Simulation summary

With DFT (r2SCAN), we obtain for a Si dangling bond (backed by two Si and one O) with added SH near the interface of SiO2 on Si0.75Ge0.25(001) strained to Si (0.8 Å from interface 2 on the Si$_{0.75}$Ge$_{0.25}$ side) (remark: one site in one model; this method missed its lab check) a S-H bond length (charge state 0) of 1.342 Å, a harmonic S-H stretch wavenumber (charge state 0) of 2671 cm-1, an anharmonic S-H stretch wavenumber (charge state 0) of 2574 cm-1, a harmonic S-D stretch wavenumber (charge state 0) of 1918 cm-1 and an anharmonic S-D stretch wavenumber (charge state 0) of 1868 cm-1.